1. monoclinic Li5CaZn5Sn in Cm: AM05 calculated band gap 0.00 eV
2. rhombohedral Co3RhAs4S4 in R3: HLE17 onset of strong absorption (10 per μm) 1.298 eV, reflectance at 589 nm 53.20 %, refractive index at 589 nm 4.506, extinction coefficient at 589 nm 2.863, refractive index at 193 nm 1.222, extinction coefficient at 193 nm 1.964